| crystal | space group | theory | remark | calculated band gap [eV] |
|---|---|---|---|---|
| BeFe2Si | Fm-3m | GGA-PBEsol | - | 0.0 |
| Ag-Cu-In compound AgCu3In3 | I4mm | HSE | doubtful: it relaxed to a cell whose proportions differ from the given one's by over 8% | 0.0 |
| Sn4AtI7 | Cm | HSE12 | - | 2.4 |
| Nb4Mn4Ru4Al3Ga | P-43m | optB88-vdW | - | 0.0 |